Simulation summary

amorphous Ge10Se57S33
functional: r2SCAN+rVV10
remark: a learned potential made the glass; its conductivities tend to be high
minimum thermal conductivity at 300 K (Cahill-Pohl model): 0.26 W/m·K
high-temperature minimum thermal conductivity (Cahill model): 0.26 W/m·K
longitudinal speed of sound: 2.16 km/s
S-wave velocity: 1.16 km/s

glassy Al0.66Hf0.24Y0.1O1.62
functional: r2SCAN+rVV10
remark: a learned potential made the glass
minimum thermal conductivity at 300 K (Cahill-Pohl model): 1.1 W/m·K
high-temperature minimum thermal conductivity (Cahill model): 1.3 W/m·K
longitudinal speed of sound: 5.82 km/s
S-wave velocity: 3.22 km/s

glassy Si0.63H0.19N0.18 (2.310 g/cc)
functional: r2SCAN+rVV10
remark: a learned potential made the glass
minimum thermal conductivity at 300 K (Cahill-Pohl model): 1.2 W/m·K
high-temperature minimum thermal conductivity (Cahill model): 1.5 W/m·K
longitudinal speed of sound: 7.75 km/s
S-wave velocity: 4.37 km/s

glassy Zr0.61Si0.39O2
functional: r2SCAN+rVV10
remark: a learned potential made the glass
minimum thermal conductivity at 300 K (Cahill-Pohl model): 1.0 W/m·K
high-temperature minimum thermal conductivity (Cahill model): 1.2 W/m·K
longitudinal speed of sound: 5.68 km/s
S-wave velocity: 3.08 km/s